Computed values

Formula & Space group & Case & Method & Work function [eV] \\
\hline
monoclinic Sm2RhCu(100) slab & #11 & - & r2SCAN meta-GGA & 2.6 \\
hexagonal Y5Si3C(10-12) slab & #193 & - & r2SCAN meta-GGA & 3.3 \\
orthorhombic Er5Pt2Tl4(010) slab & #55 & - & r2SCAN meta-GGA & 3.6 \\
tetragonal Ta5W4(211) slab & #139 & - & r2SCAN meta-GGA & 4.3 \\
Fe5Ga2Si & C2/m & (10-2) surface & r2SCAN meta-GGA & 4.5 \\
tetragonal Sm2TlH2(105) slab & #139 & - & r2SCAN meta-GGA & 3.4 \\
tetragonal Ta4FeGa(111) slab & #124 & - & r2SCAN meta-GGA & 4.2 \\
tetragonal CaIr2Si2(001) slab & #139 & - & r2SCAN meta-GGA & 2.1 \\
tetragonal YCuSb2(111) slab & #129 & - & r2SCAN meta-GGA & 4.3 \\
orthorhombic Y3HfAs4(201) slab & #65 & - & r2SCAN meta-GGA & 3.5 \\
KNi2Ga9 & P-62m & (20-21) surface, no spin & r2SCAN meta-GGA & 4.0 \\
tetragonal ZrPd6Zn(101) slab & #123 & - & r2SCAN meta-GGA & 4.6 \\
tetragonal MnFeCo2(221) slab & #123 & - & r2SCAN meta-GGA & 4.2 \\
AcGaN & R-3m & (10-11) surface & r2SCAN+rVV10 & 3.5 \\
rhombohedral Ta3C2(01-15) slab & #166 & - & r2SCAN meta-GGA & 4.0 \\
triclinic Ni7PtGe8(20-1) slab & #2 & spin polarization neglected & r2SCAN meta-GGA & 4.9 \\
Y5In2O2 & Imma & (011) surface & r2SCAN meta-GGA & 3.3 \\
ThSc4 & Cmmm & (041) surface & r2SCAN meta-GGA & 3.3 \\
orthorhombic Sc3Ge7(130) slab & #65 & - & r2SCAN meta-GGA & 4.4 \\
trigonal SnTe2(10-13) slab & #164 & - & r2SCAN+rVV10 & 5.2 \\
MgCu2 & P63/mmc & (21-30) surface & r2SCAN meta-GGA & 3.9 \\
tetragonal Mo2Be(112) slab & #140 & - & r2SCAN meta-GGA & 4.3 \\
orthorhombic Nd2Co2In(061) slab & #65 & - & r2SCAN meta-GGA & 3.6 \\
YVB4 & Pbam & (110) surface & r2SCAN meta-GGA & 3.6 \\
Zr3NbC & C2/m & (110) surface & r2SCAN meta-GGA & 3.3 \\
rhombohedral Ti3N2(11-23) slab & #167 & - & DFT (PBEsol) & 4.0 \\
orthorhombic NaMg4Ga(101) slab & #51 & - & r2SCAN meta-GGA & 3.2 \\
orthorhombic Pd4GeSb(110) slab & #62 & - & r2SCAN meta-GGA & 4.6 \\
tetragonal CaHg5In2(114) slab & #139 & - & r2SCAN meta-GGA & 3.9 \\
tetragonal PtO(001) slab & #131 & - & r2SCAN meta-GGA & 5.7 \\
cubic Fe2CrAl(110) slab & #216 & - & r2SCAN meta-GGA & 4.8 \\
Ti3VMo & P21/m & (10-3) surface & r2SCAN meta-GGA & 4.3 \\